Ge2Bi2Se5, isolated sheet
functional: TPSS
remark: doubtful
hole effective mass (harmonic mean over directions): 0.959 m_0

VCu6In (P4/mmm), lattice fixed to that of VPd6In
functional: r2SCAN meta-GGA
calculated band gap: 0.00 eV

Ti2NbSiGe5 (C2), at 2 GPa
functional: HSE06 hybrid DFT
average volume per atom: 15.2 Å^3/atom

Mg2HfBiO6 (R3), +1.2% (0001) biaxial strain
functional: GGA-PBEsol
near-Fermi-level density of states (DOS, window half-width ≈ 0.2 eV): 0.484 states/eV per atom
strain energy per atom: 2.877 meV per atom
average in-plane stress (tensile positive): 3.416 GPa

La4RhLi3 (Pmm2)
functional: HSEsol
calculated band gap: 0.00 eV

Lu3ScSb4 (Pm-3m), uniaxial [111] strain of +3%, laterally clamped
functional: GGA-PBEsol
remark: doubtful
strain energy per atom: 5.464 meV per atom

WP (tungsten phosphide) (I4_1/amd)
functional: GGA-PBEsol
near-Fermi-level density of states (DOS, window half-width ≈ 0.2 eV): 0.551 states/eV per atom

MgZn5S4Se2 (P3m1), at 3 GPa
functional: AK13
average electron effective mass: 0.31 m_0

Hf5Al (P-62m)
functional: DFT-LDA
near-Fermi-level density of states (DOS, window half-width ≈ 0.2 eV): 0.699 states/eV per atom

Pt7Ni4 (P-1), +1% (010) biaxial strain
functional: PET-OMat-S (machine-learned potential)
average volume per atom: 14.2 Å^3/atom

Pt2PdFe3 (P3m1)
functional: HSE12
magnetization M: 1.84 Bohr magnetons per atom

C10H4F2O2Te (Pnma)
functional: rVV10
hole effective mass (harmonic mean over directions): 3.492 m_0